Simulation summary

a monoclinic AgInMg2Se4(010) slab (Cm) (10.6 Å film) was studied in DFT-r2SCAN, where its ionization potential (IP) equals 5.57 eV.
Within r²SCAN+D3(BJ), a tetragonal BaBiCdF(100) slab (P4/nmm) (9.3 Å film) is found to have an ionization potential (IP) of 2.98 eV.
Within HSEsol+SOC, the (110) surface of Zr2Pt2GaBi (I-42d) (8.9 Å film) is found to have an ionization potential (IP) of 4.03 eV.
Within N12, a 2D form of trigonal BrSbTe (P3m1) (2 layers) (remark: doubtful) is found to have an ionization potential (IP) of 6.12 eV.
The (001) surface of RbAuBr4 (P21/c) (8.7 Å film) was studied in sX-LDA, where its ionization potential (IP) equals 7.57 eV.
Within DFT-r2SCAN, the (11-20) surface of MgPbSSe (P-6m2) (6.0 Å film) is found to have an ionization potential (IP) of 5.11 eV.
The (100) surface of KTlS (P21/m) (16.7 Å film) was studied in DFT-PBEsol, where its ionization potential (IP) equals 3.36 eV.
Within DFT-PBEsol, a clinopyroxene CaGe2O6Zn(001) slab (5.2 Å film) (remark: doubtful: this method may have relaxed the cell to another structure than the given one) is found to have an ionization potential (IP) of 6.63 eV.
a monoclinic CoN3Ra(010) slab (C2/m) (4.5 Å film) was studied in DFT-HSE06, where its ionization potential (IP) equals 2.58 eV.
Within HSE06+D3, a 2D form of trigonal H2S2Sr (P-3m1) (4 layers) is found to have an ionization potential (IP) of 5.97 eV.
A 2D form of rhombohedral Ag2Cl6Te (R-3) (2 layers) was studied in PBEsol+D3(BJ), where its ionization potential (IP) equals 6.74 eV.
The (110) surface of LiMgN (F-43m) (3.5 Å film) was studied in sX-LDA, where its ionization potential (IP) equals 3.87 eV.